DFT results

* Th3MnSi5 (P6/mmm), neutral Mn vacancy: r²SCAN vacancy-induced Δμ_tot 2.53 μB
* BiSbS3 (Pnma), neutral S vacancy: r2SCAN+rVV10 vacancy-induced Δμ_tot 0.00 μB
* AsNSr₃ (Pnma), neutral V_N: r²SCAN vacancy-induced Δμ_tot 0.00 μB
* lithium molybdenum telluride (Li₂Mo₃Te₄) (P1̄), neutral V_Te: r²SCAN vacancy-induced Δμ_tot 0.00 μB
* Li₃MnO₆ScTi (C2), neutral V_O: r2SCAN+U vacancy-induced Δμ_tot 0.00 μB
* TlBiS2 (R-3m), neutral Bi vacancy: r²SCAN vacancy-induced Δμ_tot 0.00 μB
* manganese tin oxide (MnSn₃O₈) (Pmmm), neutral V_O: r2SCAN+rVV10 vacancy-induced Δμ_tot 2 μB
* molybdenum zinc gallium nitride (Mo₆Zn₃GaN₂) (R32), neutral V_N: r²SCAN vacancy-induced Δμ_tot 0.00 μB
* Mo2GaN (P63/mmc), neutral Ga vacancy: r²SCAN vacancy-induced Δμ_tot 0.00 μB
* Pd₅Tl₃ intermetallic (P3̄m1), neutral V_Pd: r²SCAN vacancy-induced Δμ_tot 0.00 μB
* Ti₃CuAu₂ intermetallic (Pmma), neutral V_Cu: r²SCAN vacancy-induced Δμ_tot 0.50 μB
* Y4As2Se3 (C2/m), neutral Se vacancy: r²SCAN vacancy-induced Δμ_tot 0.00 μB
* LiVO3 (P21/c), neutral O vacancy: r2SCAN+U vacancy-induced Δμ_tot 2 μB
* Nb4AlC3 (P63/mmc), neutral C vacancy: r²SCAN vacancy-induced Δμ_tot 0.00 μB
* Ag2BiO4 (P2/m), neutral O vacancy: r²SCAN vacancy-induced Δμ_tot 0.00 μB
* Zr₃AgHg₂ intermetallic (Cmmm), neutral V_Ag: r²SCAN vacancy-induced Δμ_tot 0.00 μB
* ordered Mg₀.₅Cd₀.₅S (P4̄m2), neutral V_Cd: r²SCAN vacancy-induced Δμ_tot 0.00 μB
* Ag₁₅AsHgO₁₆S₃Te₄ (R3), neutral V_Ag: r²SCAN vacancy-induced Δμ_tot 0.00 μB
* Cd₆STe₅ (Cm), neutral V_Cd: r2SCAN+rVV10 vacancy-induced Δμ_tot 0.00 μB
* Mn8Sb16O33 (P1), neutral O vacancy: r2SCAN+U vacancy-induced Δμ_tot 0.00 μB
* potassium barium bismuth selenide (KBa₇Bi₃Se₃) (R3), neutral V_Se: r²SCAN vacancy-induced Δμ_tot 0.00 μB
* chromium aluminum carbide (CrAl₃C₃) (P6₃/mmc), neutral V_C: r²SCAN vacancy-induced Δμ_tot 0.00 μB
* copper vanadium oxide (Cu₂VO₄) (I4₁/amd), neutral Va_O: r²SCAN vacancy-induced Δμ_tot -2 μB
* ordered Mg₀.₇₅Zn₀.₂₅Te (I4̄2m), neutral V_Te: HSE vacancy-induced Δμ_tot 0.00 μB
* Zr5Nb3N8 (Im-3m), neutral N vacancy: GGA-PBEsol vacancy-induced Δμ_tot 0.00 μB
* ordered Sc₀.₂Al₀.₈N (R3m), neutral V_N: r²SCAN vacancy-induced Δμ_tot 1 μB
* palladium selenide (Pd₃Se) (Cmcm), neutral V_Se: r²SCAN vacancy-induced Δμ_tot 0.00 μB
* potassium lanthanum iridium oxide (K₃LaIr₆O₁₉) (R3), neutral V_O: r²SCAN vacancy-induced Δμ_tot 0.07 μB
* Ge3B7As3N7 (P3), neutral N vacancy: r²SCAN vacancy-induced Δμ_tot 0.00 μB
* CuIn₂Pt₂SbZr₃ (I4̄m2), neutral V_Cu: r²SCAN vacancy-induced Δμ_tot 0.00 μB
* strontium scandium rhodium oxide (Sr₂ScRhO₆) (P2₁/c), neutral V_O: r²SCAN vacancy-induced Δμ_tot -2 μB
* barium digermanate (BaGe₂O₅) (Cmce), neutral V_O: r²SCAN vacancy-induced Δμ_tot 0.00 μB